Computed values

* clean Co(0001) single-crystal surface, ordered monolayer of the sulfonic acid C8H18O3S (R-SO3H → RSO3* + ½ H2, R = octyl), surface density 3.81 molecules per nm², 1 in each cell: rev-vdW-DF2 (remark: not checked against measurements; uncertain by about 0.2 μB) change in the ferromagnetic slab's spin magnetic moment on monolayer formation 0.1 μB per molecule